compound  symmetry  functional  remark  energy of mixing from PbO2 and ZrO2 in the I41/amd structure [meV/atom]
O8Pb3Zr  C222  GGA-PBEsol  doubtful: the cell and its end members may not have kept one structure  17.44